First-principles data

| formula | symmetry | method | result |
|---|---|---|---|
| Sc2Ni3Si | P6_3/mmc | r2SCAN | real part of the dielectric function at 633 nm -0.43; optical dielectric constant (imaginary part, 633 nm) 20 |
| CaScPu2O8 | P2 | r2SCAN+U | Sc 3d electron count per atom (filled states) 1.1; mean energy of the filled scandium 3d states measured from the valence band edge -3.46 eV; Pu 6d electron count per atom (filled states) 1.5; mean energy of the filled plutonium 6d states measured from the valence band edge -3.81 eV; Pu 5f electron count per atom (filled states) 4.7; mean energy of the filled plutonium 5f states measured from the valence band edge -2.09 eV |
| Sc4Rh2CuAg | R-3m | r2SCAN | rigidity modulus 37.4 GPa; Young's modulus 101 GPa; Poisson's ratio ν 0.36; volumetric mass density 6.62 g/cm3; bulk modulus of elasticity 119 GPa; universal anisotropy index A^U 0.06 |
| NbVW6 | Cmmm | r2SCAN | interband imaginary permittivity ε″ at 0.5 eV 34; interband imaginary permittivity ε″ at 0.75 eV 32; interband imaginary permittivity ε″ at 1 eV 34; interband imaginary permittivity ε″ at 1.25 eV 34; interband imaginary permittivity ε″ at 1.5 eV 31; interband imaginary permittivity ε″ at 2 eV 24 |
| TaVBr6 | P-31m | r2SCAN+U+rVV10 | Ta 5d electron count per atom (filled states) 3.6; V 3d electron count per atom (filled states) 3.7; mean energy of the filled vanadium 3d states measured from the valence band edge -1.94 eV; Br 4p electron count per atom (filled states) 5.3; mean energy of the filled bromine 4p states measured from the valence band edge -4.03 eV |
| RhIr5Al6 | Cmmm | r2SCAN | elastic stiffness C44 139 GPa; elastic stiffness C55 139 GPa; elastic stiffness C66 96.3 GPa |
| La8PdAu2 | C2/m | r2SCAN | mean La Bader volume 29.1 Å3; mean Pd Bader volume 34.6 Å3; mean Au Bader volume 35.9 Å3 |
| ThCoBN | P4/nmm | r2SCAN | thorium electric field gradient (Vzz) -9.51 ×10²¹ V/m²; asymmetry parameter of the electric field gradient at Th 0.00; Th quadrupolar coupling magnitude 715 MHz; max. NQR freq. (Th) 215 MHz; cobalt electric field gradient (Vzz) 0.35 ×10²¹ V/m²; asymmetry parameter of the electric field gradient at Co 0.00 |
| Cs2Rb2CdSb2 | R-3m | r2SCAN+rVV10 shifted to the HSE06 gap | real part of the refractive index at 589 nm with the electric field perpendicular to c 2.67; index of refraction along c at a wavelength of 589 nm 4.01 |
| LaAgAl | C2/m | r2SCAN | incompressibility 62 GPa |
| ZnVAs2O7 | P21/c | r2SCAN+U | mean Zn Bader volume 10.3 Å3; mean V Bader volume 7.9 Å3; mean As Bader volume 11.3 Å3; mean O Bader volume 14.4 Å3 |
| MnNi15Al4 | P4/mmm | r2SCAN | Js 0.48 T; spin polarization ratio at the Fermi level -44 % |
| LiGa2NbO6 | C2/c | r2SCAN | mean atomic volume 11 Å³ per atom |
| Na2LiPS4 | I-42m | r2SCAN | formation energy per atom -1.1 eV per atom |
| CdIrBr6 | C2/m | r2SCAN+rVV10 | effective hole mass along a direction tilted 17° from the c axis 4.8 m0; hole effective mass along b 8.0 m0; m* of holes at 17° from the normal to (100) 9.0 m0 |
| LaCu | Cmcm | r2SCAN | mean net atomic charge of La from Bader analysis 1.11 e; mean net atomic charge of Cu from Bader analysis -1.11 e |
| CaCu5P2 | Immm | r2SCAN | interband imaginary permittivity ε″ at 3 eV 10; interband imaginary permittivity ε″ at 5 eV 7.1 |
| Sc3BiAsO | P2_1/m | r2SCAN | (ρλ)_max (worst transport axis) 63.1 ×10⁻¹⁶ Ω m² |
| KAg2IrBr8 | P-1 | r2SCAN+rVV10 | mean K Bader volume 20.5 Å3; mean Ag Bader volume 19.4 Å3; mean Ir Bader volume 16.1 Å3; mean Br Bader volume 32.2 Å3 |
| Ag2Cu2O3 | I4_1/amd | r2SCAN | ab-plane hole mass 3.0 m0; hole effective mass along [001] 1.9 m0 |
| C22H18N4O2 | P-1 | r2SCAN+rVV10 | oxygen electric field gradient (Vzz) 14.8 ×10²¹ V/m²; asymmetry parameter of the electric field gradient at O 0.69; O quadrupolar coupling magnitude 9.14 MHz; max. NQR freq. (O) 2.55 MHz |
| VFePt2 | P4/mmm | r2SCAN | net magnetization 0.2 μB per atom |
| Sr6N3H2Cl | P-3m1 | HSE06 | theoretical energy band gap 2.8 eV |
| RbKPb2Cl6 | Amm2 | r2SCAN+rVV10 | effective hole mass parallel to a 0.33 m0; hole effective mass along [001] 0.45 m0; hole effective mass along b 0.46 m0 |